First-principles data

gaseous Zr(OMe)4(NHMe2), name: (dimethylamine)tetramethoxozirconium by ωB97M-V//ωB97X-D3(BJ) -> O 2p share of the orbital emptied by vertical ionization 79 %, H 1s share of the orbital emptied by vertical ionization 14 %, C 2p share of the orbital emptied by vertical ionization 5 %, root-mean-square radius of the orbital emptied by vertical ionization 2.3 Å